Benchmark for Ho7PtI12 (R-3)

Density. Calculations give 6.68 g/cm³ with r2SCAN+rVV10. In the lab it is 6.452 g/cm³ (single crystal, 293 K, X-ray density, single-crystal X-ray diffraction).